Calculated properties

MgHfZrAg in P4mm, (110) surface, 8.9 Å film by GGA-PBEsol => surface formation energy 1.6 J/m²
MgRh2ZnGa2 in No. 164, Vac_Mg^{0}, supercell size: 36 atoms by GGA-PBEsol => D(E) averaged from about 0.4 eV below to about 0.4 eV above E_F 0.420 states/eV per atom